{"formula": "polar orthorhombic (Pca21) HfO2 with Sc on 6.25% of the cation sites and compensating vacancies on 1.56% of the O sites", "case": "0% biaxial strain relative to the polar phase's (001) plane, lowest-energy orientation for this phase, one Hf30Sc2O63 SQS cell", "xc": "r2SCAN+rVV10", "average Bader charge per Sc atom [e]": 2.12, "average Bader charge per Hf atom [e]": 2.73, "average Bader charge per O atom [e]": -1.37}